Computed values

ωB97M-V//ωB97X-D3(BJ) gives the gas-phase silylation MoCp(CO)2(NO) + SiH4 → Mo(SiH3)(CO)2(NO) + CpH (remark: not checked against measurements) a 298 K reaction enthalpy of 270.2 kJ/mol, a reaction Gibbs energy Δ<sub>r</sub>G at 100 °C and 1 bar of 254.7 kJ/mol, a reaction Gibbs energy Δ<sub>r</sub>G at 200 °C and 1 bar of 250.2 kJ/mol, a reaction Gibbs energy Δ<sub>r</sub>G at 300 °C and 1 bar of 245.6 kJ/mol and a reaction Gibbs energy Δ<sub>r</sub>G at 400 °C and 1 bar of 240.9 kJ/mol.
optB88-vdW//PBE0-D3(BJ) predicts that the gas-phase reaction SiH3Cl → SiH3 + Cl (remark: not checked against measurements) has a ΔH_298K of reaction of 439.1 kJ/mol.
CCSD(T)//PBE0-D3(BJ) gives the gas-phase reaction SiHF3 → SiF3 + H (remark: not checked against measurements) a ΔH_298K of reaction of 422.7 kJ/mol.
PW6B95-D3(BJ)//ωB97X-D3(BJ) gives the gas-phase reaction Si(OCH3)3(CH2CH2CH3) + HOSiH2OSiH2OH → Si(OCH3)2(CH2CH2CH3)(OSiH2OSiH2OH) + CH3OH (second reactant: a molecular model of a pair of neighbouring silanols; surface modeled: silica) (remark: not checked against measurements) a 298 K reaction enthalpy of -45.0 kJ/mol.